Simulation summary

Task: estimate the MACE-MPA-0 (machine-learned potential) result for TiTaWAl9 [Fmm2].
Answer: average volume per atom 15.0 Å^3/atom

Task: estimate the rigid-ion Morse (force field) result for the manganese cobalt oxide Mn3Co2O5 [R-3m] ((11-20) in-plane biaxial strain of -0.75%).
Answer: average volume per atom 10.3 Å^3/atom